{"formula": "TbAu3Al7", "sg": "R-3c", "xc": "DFT (r2SCAN)", "remark": "metallic, and in good metals electrons carry most of the heat", "bulk over shear modulus": 1.62, "longitudinal sound speed [km/s]": 5.12, "transverse sound speed [km/s]": 2.98, "mean sound speed [km/s]": 3.31, "Debye temperature [K]": 377, "minimum lattice thermal conductivity [W/(m K)]": 0.90}
{"formula": "Ga2ScBa3O8", "sg": "C2/m", "xc": "DFT (r2SCAN)", "other spins edge below the valence band top [eV]": 0.01, "other spins edge above the conduction band bottom [eV]": 3.19}
{"formula": "SnScKBr6", "sg": "P-31c", "xc": "r2SCAN+rVV10", "electrons per atom (filled shells, Br 4p)": 5.5, "band centre from the valence band top (filled shells, Br 4p) [eV]": -2.18}
{"formula": "VMnRh2", "sg": "P4/mmm", "xc": "DFT (r2SCAN)", "nearest neighbours (Mn–Rh) [Å]": 2.65, "nearest neighbours (V–Rh) [Å]": 2.65}
{"formula": "BiCuNi", "sg": "P4/nmm", "xc": "DFT (r2SCAN)", "bulk modulus [GPa]": 93}
{"formula": "ordered Mg0.125Zn0.875O", "sg": "P3m1", "xc": "DFT (r2SCAN)", "distance to the next valence band [eV]": 0.00}
{"formula": "SrMgSi2O6", "sg": "C2/c", "xc": "DFT (r2SCAN)", "nearest neighbours (Si–O) [Å]": 1.60, "nearest neighbours (Mg–O) [Å]": 1.92, "nearest neighbours (Sr–O) [Å]": 2.43}
{"formula": "NpAlO3", "sg": "R-3c", "xc": "r2SCAN+U", "field gradient Vzz (Al) [×10²¹ V/m²]": 0.061, "field gradient's asymmetry (Al)": 0.00, "quadrupole coupling size (Al) [MHz]": 0.216, "highest NQR line (Al) [MHz]": 0.065, "field gradient Vzz (O) [×10²¹ V/m²]": 1.36, "field gradient's asymmetry (O)": 0.29}
{"formula": "GaNbZr", "sg": "I4/mmm", "xc": "DFT (r2SCAN)", "bulk modulus [GPa]": 139}
{"formula": "In2Pt4Y3", "sg": "C2/m", "xc": "DFT (r2SCAN)", "unscreened plasma energy of free electrons [eV]": 3.92, "least unscreened plasma energy over polarisations [eV]": 2.83, "lowest plasmon [eV]": 12.29, "plasmonic quality −ε1/ε2 at 633 nm": 0.38, "sunlight absorbed by an opaque piece [%]": 40, "daylight through a 10 nm film [%]": 36}
{"formula": "SnZn5Ir6", "sg": "Immm", "xc": "DFT (r2SCAN)", "interband ε2 (0.5 eV)": 43, "interband ε2 (0.75 eV)": 19, "interband ε2 (1 eV)": 11, "interband ε2 (1.25 eV)": 7.9, "interband ε2 (1.5 eV)": 7.0, "interband ε2 (2 eV)": 12}
{"formula": "NaLiGe2F6", "sg": "C2/c", "xc": "DFT (r2SCAN)", "electron mass (at 14° from a) [m_e]": 0.64, "electron mass (along b) [m_e]": 2.5, "electron mass (at 14° from the normal to the ab plane) [m_e]": 6.0}
{"formula": "PdCl5", "sg": "P-1", "xc": "r2SCAN+rVV10", "largest spin moment within a sphere [μB]": 0.52}
{"formula": "Ga4La2Sr", "sg": "Immm", "xc": "DFT (r2SCAN)", "states at the Fermi level per eV per atom of its element (Sr 4d)": 0.38, "states at the Fermi level per eV per atom of its element (La 5d)": 0.79, "states at the Fermi level per eV per atom of its element (La 4f)": 0.064, "states at the Fermi level per eV per atom of its element (Ga 4s)": 0.015, "states at the Fermi level per eV per atom of its element (Ga 4p)": 0.32}
{"formula": "TlScSe2O8", "sg": "C2/m", "xc": "DFT (r2SCAN)", "computed least direct gap [eV]": 4.22, "computed band gap with spin-orbit coupling [eV]": 4.04}
{"formula": "Cd2EuP2", "sg": "P-3m1", "xc": "DFT (r2SCAN)", "electrons per atom (filled shells, Eu 5d)": 1.6, "electrons per atom (filled shells, Eu 4f)": 6.9, "band centre from the Fermi level (filled shells, Eu 4f) [eV]": -0.42, "electrons per atom (filled shells, Cd 4d)": 10, "band centre from the Fermi level (filled shells, Cd 4d) [eV]": -9.98, "electrons per atom (filled shells, P 3p)": 4.4}
{"formula": "AlTaTiC", "sg": "P6_3mc", "xc": "DFT (r2SCAN)", "bulk modulus [GPa]": 178}
{"formula": "C10H11MnO3", "sg": "P2_1/m", "xc": "r2SCAN+rVV10", "field gradient Vzz (Mn) [×10²¹ V/m²]": -5.43, "field gradient's asymmetry (Mn)": 0.81, "quadrupole coupling size (Mn) [MHz]": 43.3, "highest NQR line (Mn) [MHz]": 11.8}
{"formula": "UCr2Na2S6", "sg": "C2/m", "xc": "DFT (r2SCAN)", "quadrupole coupling size (Cr) [MHz]": 2.38, "highest NQR line (Cr) [MHz]": 1.19}
{"formula": "Y2GaSi2", "sg": "P4/mbm", "xc": "DFT (r2SCAN)", "shear modulus [GPa]": 46.8, "Young's modulus [GPa]": 117, "Poisson ratio": 0.25, "density [g/cm³]": 4.91, "hydrostatic bulk modulus [GPa]": 75.7, "universal anisotropy index": 1.8}
{"formula": "WFr3F8", "sg": "I-42m", "xc": "r2SCAN+U", "formation energy [eV per atom]": -3.0}
{"formula": "Ir2Y3", "sg": "P-3m1", "xc": "DFT (r2SCAN)", "absorption of a small sphere in water (400 to 700 nm) [μm²/μm³]": 16, "absorption of a small sphere in water (700 to 1350 nm) [μm²/μm³]": 8.1}
{"formula": "RuNiGe2", "sg": "Pmc2_1", "xc": "DFT (r2SCAN)", "states at the Fermi level [per eV per atom]": 0.14}
{"formula": "Ti4Ir3Pd", "sg": "Pmma", "xc": "DFT (r2SCAN)", "nearest neighbours (Ti–Ir) [Å]": 2.64, "nearest neighbours (Ti–Pd) [Å]": 2.71}